DFT results

YAuCuIn, (110) film, about 10 Å thick by PBEsol (remark: doubtful) → density of states N(E) averaged over approximately E_F ± 0.2 eV 0.533 states/eV per atom